{"compound": "Si0.66Zr0.19La0.15O1.06N0.57 glass", "method": "r²SCAN+rVV10", "remark": "a learned potential made the glass", "Born effective charge averaged over La atoms [e]": 4.08, "Born effective charge averaged over N atoms [e]": -2.46, "Born effective charge averaged over O atoms [e]": -2.10, "Born effective charge averaged over Si atoms [e]": 3.30, "Born effective charge averaged over Zr atoms [e]": 4.68}
{"compound": "Si0.8Al0.2O0.41N glass", "method": "r²SCAN+rVV10", "remark": "a learned potential made the glass", "Born effective charge averaged over Al atoms [e]": 2.81, "Born effective charge averaged over N atoms [e]": -2.36, "Born effective charge averaged over O atoms [e]": -2.01, "Born effective charge averaged over Si atoms [e]": 3.25}
{"compound": "Ta2O5–TeO2 glass (21.2 mol% Ta2O5, 78.8 mol% TeO2)", "method": "r²SCAN+rVV10", "remark": "a learned potential made the glass", "Born effective charge averaged over O atoms [e]": -2.35, "Born effective charge averaged over Ta atoms [e]": 6.34, "Born effective charge averaged over Te atoms [e]": 4.47}
{"compound": "Al2O3–TeO2 glass (26.6 mol% Al2O3, 73.4 mol% TeO2)", "method": "r²SCAN+rVV10", "remark": "a learned potential made the glass", "Born effective charge averaged over Al atoms [e]": 3.03, "Born effective charge averaged over O atoms [e]": -1.95, "Born effective charge averaged over Te atoms [e]": 3.83}
{"compound": "Hf0.7Sc0.18Al0.12O0.74N0.74 glass", "method": "r²SCAN+rVV10", "remark": "a learned potential made the glass", "Born effective charge averaged over Al atoms [e]": 2.92, "Born effective charge averaged over Hf atoms [e]": 4.80, "Born effective charge averaged over N atoms [e]": -3.27, "Born effective charge averaged over O atoms [e]": -2.66, "Born effective charge averaged over Sc atoms [e]": 3.81}
{"compound": "amorphous Si53Y30Al17 oxide", "method": "r²SCAN+rVV10", "remark": "a learned potential made the glass", "Born effective charge averaged over Al atoms [e]": 2.74, "Born effective charge averaged over O atoms [e]": -1.85, "Born effective charge averaged over Si atoms [e]": 3.21, "Born effective charge averaged over Y atoms [e]": 3.58}
{"compound": "Ta2O5–Al2O3 glass (73 mol% Ta2O5, 27 mol% Al2O3)", "method": "r²SCAN+rVV10", "remark": "a learned potential made the glass", "Born effective charge averaged over Al atoms [e]": 3.26, "Born effective charge averaged over O atoms [e]": -2.28, "Born effective charge averaged over Ta atoms [e]": 5.75}
{"compound": "SnO2–SiO2–ZnO glass (70 mol% SnO2, 16 mol% SiO2, 14 mol% ZnO)", "method": "r²SCAN+rVV10", "remark": "a learned potential made the glass", "Born effective charge averaged over O atoms [e]": -1.99, "Born effective charge averaged over Si atoms [e]": 3.40, "Born effective charge averaged over Sn atoms [e]": 4.04, "Born effective charge averaged over Zn atoms [e]": 2.25}